Task: estimate the PBEsol result for CoIrSi2 (P2_1).
Answer: mean distance d_avg of the 13 nearest atoms from the Ir site 2.640 Å